DFT results

| crystal | space group | functional | maximum zone-centre phonon frequency ω<sub>max</sub> of the modelled cell [cm-1] | ΔH<sub>mix</sub> relative to Ca<sub>2</sub>SnS<sub>3</sub> (Immm) and Ca<sub>2</sub>SnSe<sub>3</sub> (Immm) [meV per atom] |
|---|---|---|---|---|
| SnCa<sub>2</sub>Se<sub>2</sub>S | Imm2, #44 | PBEsol | 229.7 | 7.544 |